Calculations on tetragonal ordered Si0.5Sn0.5 [P-4m2, #115] with r²SCAN yield a density of 4.516 g/cm³, a mean distance to the nearest neighbour of 2.545 Å, a lattice constant a of 4.220 Å, a lattice constant c of 12.12 Å and a mean distance from the Sn site to its 4 nearest neighbours of 2.679 Å.